DFT results

Task: estimate the r2SCAN result for H_i in a melt-quenched a-InGaZnO₄ model, dT/dt = -270 K/ps during the quench (model 5 (168 atoms/cell), Fermi level at EC, reservoir ½H₂) (remark: a learned potential made the glass; not checked against measurements; includes a lasting rearrangement of the glass).
Answer: formation energy of the charge -1 defect at its most stable site as an OH group with two electrons trapped alongside -0.81 eV